Simulation summary

Calculations on InScAl$_2$N$_4$ (space group P3m1, No. 156) (at p = 6 GPa) with DFT-LDA yield a calculated minimum direct band gap of 1.686 eV.
With HSE06@PBE, we obtain for LiZnF$_3$ (space group Pm-3m, No. 221) a calculated E$_g$ of 2.90 eV.
With PET-OMat-S (machine-learned potential), we obtain for Ta$_2$NbC$_3$ (space group C2/m, No. 12) (chemically ordered, C2/m) a volume per atom of 11.3 A^3/atom.
With r2SCAN meta-GGA, we obtain for SrCaZrTiO6 (space group P-42c) a total energy with respect to the I-4-ordered phase of 14.78 meV per atom.